Simulation summary

Crystal & Space group & Functional & Remark & Result \\
\hline
Ag₂GaBSe₂S₂ & C2 & DFT (LDA) & - & formation energy per atom -0.37 eV per atom \\
YTaSb & P4/nmm & DFT-PBEsol & without LO-TO splitting & highest optical phonon frequency at Γ 203 cm^-1 \\
CaTiF₆ & Fm3̄m & DFT (LDA) & - & mean electronic dielectric constant ε_∞ 2.195; static refractive index n(0) averaged over directions 1.482; n_e − n_o 0.000 \\
MgCd₂HgTe₄ & Amm2 & DFT-PBEsol & - & effective mass of electrons 0.04 m0 \\